We ran r2SCAN+U on Mg2Co3O8 (space group P-1) and found that its enthalpy of formation is -1.58 eV/atom.

We ran DFT (r2SCAN) on tavorite lithium manganese hydroxyphosphate and found that its total magnetic moment per atom is 0.00 μB/atom.

When cesium hexachlorobismuthate(III) (space group P21/c, monoclinic) is calculated with DFT (PBE), the total magnetic moment per atom is 0.00 μB/atom.

We ran DFT (r2SCAN) on Bi3Ga2In4 (space group R-3m, rhombohedral) and found that its total magnetic moment per atom is 0.00 μB/atom.

When sodium lutetium sulfide (space group R-3m, rhombohedral) is calculated with r2SCAN+rVV10, the theoretical bandgap is 2.60 eV.

When NaCuSe (space group P4/nmm) is calculated with DFT (r2SCAN), the theoretical bandgap is 0.57 eV.

When YbIBr (space group I4/m, tetragonal) is calculated with r2SCAN+rVV10, the theoretical bandgap is 1.00 eV.

When Gd2MgAu2 (space group P4/mbm) is calculated with DFT (r2SCAN), the enthalpy of formation is -0.75 eV/atom.

When PtPaSi (space group P63/mmc, hexagonal) is calculated with DFT (r2SCAN), the mass density is 12.71 g/cc, the atomisation energy per atom is 6.60 eV/atom and the density of states at the Fermi level is 0.787 per eV per atom.

When Sn5GaMn6Tm (space group P-6m2, hexagonal) is calculated with DFT (r2SCAN), the enthalpy of formation is -0.20 eV/atom.

When CsCl-type NiMn is calculated with DFT (r2SCAN), the total magnetic moment per atom is 2.40 μB/atom.

We ran DFT (r2SCAN) on Ag3K5F12 (space group P-1, triclinic) and found that its V/N is 16.6 Å^3/atom.